Formula; Space group; System; Theory; Remark; Bulk modulus B [GPa]
La2S2HF; Ama2, No. 40; -; PBEsol; -; 90
TiAg; I41/amd; -; PBEsol; -; 121
ScHfIrCo; F-43m, No. 216; -; PBEsol; -; 175
ScIrTiSi2; C2/m, No. 12; -; PET-OMat-S (machine-learned potential); -; 146
CuInSn; F-43m, No. 216; -; PET-OMat-S (machine-learned potential); -; 63
MgV2O4; Fd-3m; on the lattice of MgCo2O4; PBEsol; -; 247
FeCo3Ni3; Cm, No. 8; -; EAM (force field); -; 170
C20H12As4S4; C2/c, No. 15; -; HSE06+D3(BJ); -; 9
Na2CdSTe; P3m1, No. 156; -; BEEF-vdW; -; 26
Nb8Pb; I4/mmm, No. 139; -; HSE06; -; 167
Ba5Mg; P-62m, No. 189; -; HSE06; -; 8
MoCr2InB4; Pmmm, No. 47; -; PET-OMat-S (machine-learned potential); -; 185
LiMg2AlSe4; I-4, No. 82; -; HSE06; -; 45
InAl3N2As2; R3m, No. 160; -; MACE-MPA-0 (machine-learned potential); -; 92
Ba2NiO3F; P4/nmm, No. 129; -; r2SCAN; -; 94
PdGe; P63/mmc; -; optB88-vdW; -; 111
BaIrRhO6; P-31m, No. 162; -; MACE-MPA-0 (machine-learned potential); -; 79
Ca5Ga4Pb; P4/mmm; -; PET-OMat-S (machine-learned potential); doubtful: it relaxed to a cell whose proportions differ from the given one's by over 8%; 36
Mg3La4Sn; R-3m, No. 166; -; MACE-MPA-0 (machine-learned potential); -; 40
WCuAl; Imma, No. 74; -; HSE06; -; 215
HfNiSi3; Cmmm, No. 65; -; PBEsol; -; 162
K2HgSiSe4; I-42m; -; r2SCAN; -; 25
TiTa2W4; C2/m, No. 12; -; PET-OMAD-S (machine-learned potential); -; 218
Ti3NbC3; Cmcm, No. 63; -; MACE-MPA-0 (machine-learned potential); -; 243
RuNiCu5Al; Pmm2, No. 25; -; SevenNet-l3i5 (machine-learned potential); -; 168
TiW3S6Se2; R-3m, No. 166; -; PET-OMAD-S (machine-learned potential); -; 74
InSbTe2; P4/mmm; -; GAM; -; 31
MoMg6; Fm-3m, No. 225; -; LDA; -; 57
Y3Sb2Se; Immm, No. 71; -; PBEsol; -; 71
CsAcSe2; P63/mmc, No. 194; -; HSE06; -; 30
lithium tetraselenophosphate (Li3PSe4); I-42m, No. 121; -; vdW-DF3-opt1; -; 30
NbNi2Al5; I4/mmm; -; PBEsol; -; 146